Computed values

PtAgCu$_3$ (R3m, no. 160)
functional: SevenNet-0 (machine-learned potential)
wavenumber of the lowest-lying optical phonon at the Brillouin zone centre (negative if imaginary): 44.03 cm⁻¹